First-principles data

ScNi2S4 (C2/m) by r²SCAN → ΔEf -0.99 eV per atom
Co2Sb2O5 (Pnnm) by r2SCAN+U+rVV10 → ΔEf -1.30 eV per atom
ScTm3S6 (F222) by r²SCAN → ΔEf -2.35 eV per atom
CoEr6Br10 (P-1) by r2SCAN+rVV10 → ΔEf -1.75 eV per atom
La3As4 (P-1) by r2SCAN+rVV10 → ΔEf -1.54 eV per atom
TaSn2O6 (P2_1/c) by r2SCAN+rVV10 → ΔEf -2.37 eV per atom
MnCoYO5 (C2/c) by r2SCAN+U → ΔEf -2.37 eV per atom
Ag2Y2CaO5 (C2/m) by r²SCAN → ΔEf -2.62 eV per atom
BiY2O5 (P2_1) by r2SCAN+rVV10 → ΔEf -2.88 eV per atom
MoFeCa2O6 (P-1) by r2SCAN+U → ΔEf -2.54 eV per atom
WInO3 (I4mm) by r²SCAN → ΔEf -1.68 eV per atom
NbBiSe4 (P2/c) by r2SCAN+rVV10 → ΔEf -0.54 eV per atom
Sn2InCuSiN4 (P2_1/c) by r2SCAN+rVV10 → ΔEf -0.26 eV per atom
GaBa2Se3 (C2/c) by r²SCAN → ΔEf -1.78 eV per atom
InBS3 (P6_1) by r2SCAN+rVV10 → ΔEf -0.61 eV per atom
CoBi2Te5 (P1) by r2SCAN+rVV10 → ΔEf -0.20 eV per atom